In₂O₃ (cubic, Ia-3) with a substitutional S content of 4.8×10²⁰/cm³ (1.04% of O lattice sites), periodic array of neutral dopants, at the undoped r2SCAN lattice, site symmetry 1 by r²SCAN (remark: not checked against measurements) => mean S nearest-neighbour bond length 2.428 Å, length of the shortest bond to sulfur 2.353 Å, maximum nearest-neighbor (NN) distance d_max of S 2.492 Å, S off-centering distance 0.23 Å, mean undoped-host bond length at the substitution site 2.188 Å
dissociation of Ru(C₆H₆)(chd)* into Ru(C₆H₆)* and chd* on Ru(101̄1), chd: 1,3-cyclohexadiene by harmonic transition-state theory on optB88-vdW//rev-vdW-DF2 (remark: the same calculation in rev-vdW-DF2 missed its lab check on barriers; an adsorbate's ring lies on the surface, and has nearly left its metal; the path may rise further; only an estimate, as no saddle converged) => base-10 logarithm of the per-site reverse rate constant in s⁻¹ at 300 °C and unit coverages -21.9
the reaction Ni(iPr-amd)2* → Ni(CH3CH(CH3)NC(CH2)NCH(CH3)CH3)(iPr-amd)* + H* on Ni/Si-terminated NiSi(111) precovered with 3.9 Cl per nm², 1.54 nm² cell, iPr-amd: N,N'-diisopropylacetamidinate by r2SCAN+rVV10//rev-vdW-DF2 (remark: the same calculation in rev-vdW-DF2 missed its lab check on clean surfaces' barriers; the surface itself rearranges; the layer rearranges into a higher form than its reference, and a lower one may exist; an adsorbed state may be short-lived; the saddle has no imaginary mode on a rigid slab; the search may have missed a lower arrangement of the layer) => activation barrier relative to the adsorbed reactant 1.45 eV
gas-phase dissociative ionization e⁻ + Ti(NMe2)2(OH)2 → Ti(NMe2)(OH)2 + NMe2⁺ (rearranged) + 2 e⁻ by ωB97M-V//ωB97X-D3(BJ) (remark: not checked against measurements) => thermodynamic threshold (T = 0 K) 8.68 eV